Simulation summary

r2SCAN ΔSCF predicts that a Zn atom (neighbours O at 1.88, 1.88 and 2.00 Å; nearest metal Ga at 3.11 Å; 2.64 Å from the defect) at interstitial H (charge +1; as a hydroxyl; nearest metals Zn at 2.6 Å, In at 2.6 Å, In at 2.7 Å, Ga at 3.4 Å and Ga at 3.4 Å) in non-crystalline InGaZnO₄ formed by cooling at 270 kelvin per picosecond (remark: not checked against measurements; a learned potential made the glass; without the cell's charged background, about 0.2 eV higher per unit of positive charge) has an E_B(Zn 2p) − ⟨E_B(Zn 2p, defect-free film)⟩ of 0.51 eV. ωB97M-V//r2SCAN+rVV10 predicts that SiCl₄ on fluorinated rutile GeO₂(110) (5.6 terminal F and 5.6 bridging F per nm²) (intact molecule, surface coverage 0.93 nm^-2) (remark: not checked against measurements; depends on the slab's thickness) has an adsorption energy E_ads (negative = exothermic) of -0.41 eV. r2SCAN+rVV10 predicts that In-doped wurtzite GaN with In on 33.3% of cation sites (film orientation (0001), -3% biaxial strain, single quasi-random Ga₃₂In₁₆N₄₈ supercell, lowest unconstrained path located for switching 48 formula units) has a transition-state volume per cation of 24.97 Å3, a transition-state c/a ratio of 1.765 and a computed E_gap (at the transition state) of 1.32 eV. PBEsol predicts that Pca21-phase HfO₂ with Ta on 12.5% and vacancies on 3.12% of the cation sites, the vacancies compensating the dopant charge (zero pressure, single Hf₂₇Ta₄O₆₄ SQS realization, uniform (no nucleation or domain walls) switching through the tetragonal phase) (remark: not checked against measurements; the tetragonal structure is distorted) has a polarization switching barrier of 70.3 meV per formula unit, an energy of the switched state relative to the initial state, with the dopant sites unchanged of 3.3 meV per formula unit and a spontaneous polarization P_s (half the switched charge along c) of 56.3 μC cm⁻². r²SCAN gives Sc(Si) in β-silicon nitride (minimum-energy configuration at every charge state) (remark: not checked against measurements) a P_min (q = -1, E_F at VBM), lowest principal value of the elastic dipole tensor P_ij (P > 0 for expansion) of 13.3 eV, an elastic dipole tensor, middle principal component, q = -1, E_F at VBM, positive if the defect expands the lattice of 20.8 eV and a largest principal value of the elastic dipole tensor in charge state -1 with the Fermi level at the VBM (positive for lattice expansion) of 24.1 eV. HSE06 on r2SCAN geometries gives a Zn atom (neighbours O at 1.88, 1.98 and 2.04 Å; H at 1.60 Å; nearest metal Zn at 2.79 Å; 1.6 Å from the defect) at an O vacancy holding one H (charge 0; as H on metal; the missing O was bonded to 4 Zn; nearest metals Zn at 1.7 Å, Zn at 2.1 Å, Zn at 2.2 Å, Zn at 2.7 Å and Ga at 3.2 Å) in amorphous Ga-Zn oxide (Ga:Zn = 1:5) (remark: not checked against measurements; a learned potential made the glass; it may ionize in a larger cell; the isotropic part lacks core polarization; this form is never the stable one in HSE06) an isotropic HFCC of ⁶⁷Zn of 73.5 MHz, a smallest-magnitude ⁶⁷Zn A-tensor principal component of 70.4 MHz, an intermediate-magnitude principal component of the zinc-67 hyperfine interaction of 70.5 MHz and a ⁶⁷Zn HFC tensor principal value of greatest magnitude of 79.5 MHz. optB88-vdW//rev-vdW-DF2 predicts that CCO on Rh(111) with 7.9 preadsorbed O atoms per nm² (slab area 1.01 × 10⁻¹⁴ cm² per cell) (remark: the same calculation in rev-vdW-DF2 missed its lab check on clean surfaces; the layer rearranges into a higher form than its reference, and a lower one may exist; the search may have missed a lower arrangement of the layer) has a formation energy referenced to gas-phase CH₄, H₂O and H₂ of 3.88 eV and an E_ads − E_ads(clean surface), positive if weaker of 1.12 eV. HSE06 at r2SCAN's lattice gives Si(Al) in α-aluminium oxide (charge -1, C3 symmetry, atom: the defect's Si, with 3 O as neighbours) a highest local vibrational mode (LVM) frequency with only this atom allowed to move of 566 1/cm. rev-vdW-DF2 predicts that the band of the rock of CH3 bonded to Si (the lower in wavenumber of 2 such; 2 modes per cell) at the reacting site after the step C-H* + SiMe3(NMe2) → C-SiMe3* + HNMe2 on diamond(111) with each topmost C atom bonded to one H atom (computational cell 0.9 nm² in area) (remark: not checked against measurements; the product may have lower forms) has an IR intensity per cell from the dynamic dipole normal to the surface of 0.0 km/mol. r2SCAN with spin–orbit coupling gives hexagonal Zr₃Cu₄Ge₂ [No. 189] (r2SCAN-relaxed structure) an average Fermi velocity of 2.94 ×10⁵ m/s. rev-vdW-DF2 gives the elementary step MoO₂(NH)Br₂* + H* → MoO₂(NH)Br* + HBr* on β-Mo₂N(001) with mixed Mo/N termination (remark: this method missed its lab check; close to its periodic image, so may depend on the cell's size; only an estimate, as no saddle converged) a reaction barrier referenced to the separately adsorbed reactants of 1.61 eV. rev-vdW-DF2 gives CCC adsorbed on Al/Ni-terminated NiAl(110) a minimum adsorbate–surface C–Ni distance of 1.94 Å, a minimum adsorbate–surface C–Al distance of 1.95 Å and a max. C-C bond length (adsorbate) of 1.34 Å.